According to PBE0-D3(BJ)/SMD//B3LYP-D4 with no outer waters, the binding of the H2PO2⁻ anion to [Co(H2O)6]²⁺ yielding [Co(H2PO2)(H2O)5]⁺ + H2O in water (ligand, in any protonation state: hypophosphite) (remark: the same calculation in ωB97M-V/SMD missed its lab check; the method's mean absolute error on like measurements is 8.8 log units) has a log10 of the binding constant at 25 °C of 6.6.